DFT results

Formula, System, Method, Difference between the numbers of majority- and minority-spin electrons at 2.4 Å
neutral Br atom interacting with a neutral Bi atom in vacuum, "lowest electronic state found, unrestricted calculation", scalar-relativistic r²SCAN, 2